Simulation summary

| compound | case | method | theoretical energy band gap (at the transition state) [eV] |
|---|---|---|---|
| polar orthorhombic ZrO2 containing Ge on 3.12% of cation sites and uncompensated V_O on 3.12% of O sites | stress-free, one quasi-random Zr31GeO62 cell, uniform polarization reversal with the polar and spacer layers swapping roles | HSE06 on r2SCAN+rVV10 geometries | 2.33 |